[r2SCAN+rVV10] polar Pca2₁ ZrO2 containing Ba on 3.12% of cation sites together with compensating O-site vacancies on 1.56% of O sites, (111) film at -2% biaxial strain, one quasi-random Zr31BaO63 cell, single domain, axis 1 the long one and 3 along the polarization as counted from fluorite: clamped-ion piezoelectric constant e33 = 0.60 C/m², internal-strain part of the piezoelectric constant e33 = -2.95 C/m², clamped-ion elastic constant C33 = 426 GPa
[r2SCAN+rVV10] polar Pca2₁ ZrO2 containing Be on 3.12% of cation sites together with compensating O-site vacancies on 1.56% of O sites, (001) film at 0% biaxial strain, one quasi-random Zr31BeO63 cell, single domain, axis 1 the long one and 3 along the polarization as counted from fluorite: clamped-ion piezoelectric constant e33 = 0.63 C/m², internal-strain part of the piezoelectric constant e33 = -3.02 C/m², clamped-ion elastic constant C33 = 422 GPa
[r2SCAN+rVV10] polar Pca2₁ HfO2 containing Y on 12.5% of cation sites together with compensating O-site vacancies on 3.12% of O sites, (001) film at 0% biaxial strain, one quasi-random Hf28Y4O62 cell, single domain, axis 1 the long one and 3 along the polarization as counted from fluorite: clamped-ion piezoelectric constant e33 = 0.50 C/m², internal-strain part of the piezoelectric constant e33 = -1.29 C/m², clamped-ion elastic constant C33 = 433 GPa
[r2SCAN+rVV10] cerium-doped HfO2 in the polar Pca2_1 phase, Ce on 6.25% of cation sites, (111) film at +3% biaxial strain, one quasi-random Hf30Ce2O64 cell, single domain, axis 1 the long one and 3 along the polarization as counted from fluorite (remark: functionals disagree widely): clamped-ion piezoelectric constant e33 = 0.59 C/m², internal-strain part of the piezoelectric constant e33 = -2.47 C/m²
[r2SCAN+rVV10] wurtzite AlN with Mg on 33.3% of the cation sites and V on 16.7% of the cation sites, stress-free, one quasi-random Al24Mg16V8N48 cell, single domain (remark: functionals disagree widely): clamped-ion piezoelectric constant e33 = -0.53 C/m², internal-strain part of the piezoelectric constant e33 = 2.66 C/m²
[r2SCAN+rVV10] In-doped wurtzite Al0.67Sc0.33N with In on 2.08% of cation sites, stress-free, one quasi-random Al31Sc16InN48 cell, single domain: clamped-ion piezoelectric constant e33 = -0.52 C/m², internal-strain part of the piezoelectric constant e33 = 3.02 C/m², clamped-ion elastic constant C33 = 362 GPa
[r2SCAN+rVV10] wurtzite GaN, (0001) film at -2% biaxial strain, single domain: clamped-ion piezoelectric constant e33 = -0.93 C/m², internal-strain part of the piezoelectric constant e33 = 1.52 C/m², clamped-ion elastic constant C33 = 504 GPa
[r2SCAN+rVV10] Al0.75Sc0.25N (wurtzite), Si content 12.5% of cation sites, compensating cation vacancies 4.17% of cation sites, stress-free, one quasi-random Al28Sc12Si6N48 cell, single domain: clamped-ion piezoelectric constant e33 = -0.43 C/m², internal-strain part of the piezoelectric constant e33 = 2.69 C/m², clamped-ion elastic constant C33 = 406 GPa
[r2SCAN+rVV10] wurtzite-phase Al0.75Sc0.25N in which phosphorus occupies 8.33% of the anion positions, stress-free, one quasi-random Al36Sc12P4N44 cell, single domain: clamped-ion piezoelectric constant e33 = -0.46 C/m², internal-strain part of the piezoelectric constant e33 = 2.64 C/m², clamped-ion elastic constant C33 = 377 GPa
[r2SCAN+rVV10] Ca and Ta co-doped wurtzite GaN (33.3% and 16.7% of cation sites, respectively), stress-free, one quasi-random Ga24Ca16Ta8N48 cell, single domain (remark: functionals disagree widely): clamped-ion piezoelectric constant e33 = -0.63 C/m², internal-strain part of the piezoelectric constant e33 = 1.98 C/m²
[r2SCAN+rVV10] Y–Gd co-doped polar o-phase HfO2 (Pca2_1) with Y on 6.25% and Gd on 6.25% of cation sites, compensated by vacancies on 3.12% of O sites, stress-free, one quasi-random Hf28Y2Gd2O62 cell, single domain, axis 1 the long one and 3 along the polarization as counted from fluorite: clamped-ion piezoelectric constant e33 = 0.50 C/m², internal-strain part of the piezoelectric constant e33 = -1.34 C/m², clamped-ion elastic constant C33 = 431 GPa
[r2SCAN+rVV10] La-doped wurtzite AlN with La on 16.7% of cation sites, (0001) film at -2% biaxial strain, one quasi-random Al40La8N48 cell, single domain: clamped-ion piezoelectric constant e33 = -0.73 C/m², internal-strain part of the piezoelectric constant e33 = 1.61 C/m², clamped-ion elastic constant C33 = 426 GPa
[r2SCAN+rVV10] Al0.67Sc0.33N (wurtzite), Hf content 6.25% of cation sites, compensating cation vacancies 2.08% of cation sites, stress-free, one quasi-random Al28Sc16Hf3N48 cell, single domain: clamped-ion piezoelectric constant e33 = -0.46 C/m², internal-strain part of the piezoelectric constant e33 = 3.16 C/m², clamped-ion elastic constant C33 = 358 GPa
[r2SCAN+rVV10] wurtzite GaN with Gd on 8.33% of the cation sites, stress-free, one quasi-random Ga44Gd4N48 cell, single domain: clamped-ion piezoelectric constant e33 = -0.88 C/m², internal-strain part of the piezoelectric constant e33 = 1.93 C/m², clamped-ion elastic constant C33 = 423 GPa
[r2SCAN+rVV10] wurtzite AlN with Mg on 16.7% of the cation sites and Si on 16.7% of the cation sites, (0001) film at +2% biaxial strain, one quasi-random Al32Mg8Si8N48 cell, single domain: clamped-ion piezoelectric constant e33 = -0.32 C/m², internal-strain part of the piezoelectric constant e33 = 2.18 C/m², clamped-ion elastic constant C33 = 429 GPa
[r2SCAN+rVV10] Ca and Si co-doped wurtzite GaN (8.33% and 8.33% of cation sites, respectively), (0001) film at -2% biaxial strain, one quasi-random Ga40Ca4Si4N48 cell, single domain: clamped-ion piezoelectric constant e33 = -0.89 C/m², internal-strain part of the piezoelectric constant e33 = 1.37 C/m², clamped-ion elastic constant C33 = 469 GPa
[r2SCAN+rVV10] Ga-doped wurtzite Al0.75Sc0.25N with Ga on 16.7% of cation sites, (0001) film at -2% biaxial strain, one quasi-random Al28Sc12Ga8N48 cell, single domain: clamped-ion piezoelectric constant e33 = -0.72 C/m², internal-strain part of the piezoelectric constant e33 = 2.18 C/m², clamped-ion elastic constant C33 = 423 GPa
[r2SCAN+rVV10] cerium-doped ZrO2 in the polar Pca2_1 phase, Ce on 18.8% of cation sites, stress-free, one quasi-random Zr26Ce6O64 cell, single domain, axis 1 the long one and 3 along the polarization as counted from fluorite: clamped-ion piezoelectric constant e33 = 0.61 C/m², internal-strain part of the piezoelectric constant e33 = -2.25 C/m², clamped-ion elastic constant C33 = 411 GPa
[r2SCAN+rVV10] Ca-doped wurtzite ZnO with Ca on 8.33% of cation sites, (0001) film at +2% biaxial strain, one quasi-random Zn44Ca4O48 cell, single domain: clamped-ion piezoelectric constant e33 = -0.57 C/m², internal-strain part of the piezoelectric constant e33 = 2.41 C/m², clamped-ion elastic constant C33 = 263 GPa
[r2SCAN+rVV10] wurtzite ZnO with Se on 4.17% of the anion sites, stress-free, Zn48O46Se2 cell, single domain: clamped-ion piezoelectric constant e33 = -0.66 C/m², internal-strain part of the piezoelectric constant e33 = 1.96 C/m², clamped-ion elastic constant C33 = 305 GPa
[r2SCAN+rVV10] Zn and Hf co-doped wurtzite AlN (16.7% and 16.7% of cation sites, respectively), (0001) film at -3% biaxial strain, one quasi-random Al32Zn8Hf8N48 cell, single domain: clamped-ion piezoelectric constant e33 = -0.77 C/m², internal-strain part of the piezoelectric constant e33 = 2.17 C/m², clamped-ion elastic constant C33 = 469 GPa
[r2SCAN+rVV10] wurtzite Al0.75Sc0.25N with Y on 4.17% of the cation sites, stress-free, one quasi-random Al34Sc12Y2N48 cell, single domain: clamped-ion piezoelectric constant e33 = -0.50 C/m², internal-strain part of the piezoelectric constant e33 = 2.75 C/m², clamped-ion elastic constant C33 = 377 GPa
[r2SCAN+rVV10] wurtzite GaN with Zn on 16.7% of the cation sites and Hf on 16.7% of the cation sites, (0001) film at -2% biaxial strain, one quasi-random Ga32Zn8Hf8N48 cell, single domain: clamped-ion piezoelectric constant e33 = -1.01 C/m², internal-strain part of the piezoelectric constant e33 = 1.97 C/m², clamped-ion elastic constant C33 = 436 GPa
[r2SCAN+rVV10] wurtzite AlN:Sc with 50% cation substitution and Sc columns running along the c axis, stress-free, Al24Sc24N48 cell, single domain (remark: functionals disagree widely): clamped-ion piezoelectric constant e33 = -0.41 C/m², internal-strain part of the piezoelectric constant e33 = 3.95 C/m²
[r2SCAN+rVV10] Lu-doped wurtzite Al0.83Sc0.17N with Lu on 16.7% of cation sites, stress-free, one quasi-random Al32Sc8Lu8N48 cell, single domain: clamped-ion piezoelectric constant e33 = -0.49 C/m², internal-strain part of the piezoelectric constant e33 = 2.77 C/m², clamped-ion elastic constant C33 = 368 GPa
[r2SCAN+rVV10] germanium-doped Hf0.5Zr0.5O2 in the polar Pca2_1 phase, Ge on 6.25% of cation sites, (111) film at +2% biaxial strain, one quasi-random Hf15Zr15Ge2O64 cell, single domain, axis 1 the long one and 3 along the polarization as counted from fluorite (remark: functionals disagree widely): clamped-ion piezoelectric constant e33 = 0.52 C/m², internal-strain part of the piezoelectric constant e33 = -2.85 C/m²
[r2SCAN+rVV10] polar Pca2₁ ZrO2 containing Tm on 18.8% of cation sites together with compensating O-site vacancies on 4.69% of O sites, stress-free, one quasi-random Zr26Tm6O61 cell, single domain, axis 1 the long one and 3 along the polarization as counted from fluorite (remark: the polar phase is strongly distorted; functionals disagree widely): clamped-ion piezoelectric constant e33 = 0.40 C/m², internal-strain part of the piezoelectric constant e33 = -0.48 C/m²
[r2SCAN+rVV10] polar orthorhombic (Pca21) HfO2, (101) film at +2% biaxial strain, single domain, axis 1 the long one and 3 along the polarization as counted from fluorite: clamped-ion piezoelectric constant e33 = 0.61 C/m², internal-strain part of the piezoelectric constant e33 = -2.06 C/m², clamped-ion elastic constant C33 = 441 GPa
[r2SCAN+rVV10] wurtzite GaN with Li on 8.33% of the cation sites and Nb on 8.33% of the cation sites, stress-free, one quasi-random Ga40Li4Nb4N48 cell, single domain: clamped-ion piezoelectric constant e33 = -0.82 C/m², internal-strain part of the piezoelectric constant e33 = 1.68 C/m², clamped-ion elastic constant C33 = 417 GPa
[r2SCAN+rVV10] polar Pca2₁ Hf0.5Zr0.5O2 containing Y on 6.25% of cation sites together with compensating O-site vacancies on 1.56% of O sites, (111) film at +2% biaxial strain, one quasi-random Hf15Zr15Y2O63 cell, single domain, axis 1 the long one and 3 along the polarization as counted from fluorite: clamped-ion piezoelectric constant e33 = 0.57 C/m², internal-strain part of the piezoelectric constant e33 = -1.90 C/m², clamped-ion elastic constant C33 = 413 GPa
[r2SCAN+rVV10] Zn and Si co-doped wurtzite AlN (25% and 25% of cation sites, respectively), stress-free, one quasi-random Al24Zn12Si12N48 cell, single domain: clamped-ion piezoelectric constant e33 = -0.62 C/m², internal-strain part of the piezoelectric constant e33 = 1.71 C/m², clamped-ion elastic constant C33 = 500 GPa
[r2SCAN+rVV10] Mg and Zr co-doped wurtzite AlN (16.7% and 16.7% of cation sites, respectively), (0001) film at +2% biaxial strain, one quasi-random Al32Mg8Zr8N48 cell, single domain: clamped-ion piezoelectric constant e33 = -0.34 C/m², internal-strain part of the piezoelectric constant e33 = 3.38 C/m², clamped-ion elastic constant C33 = 359 GPa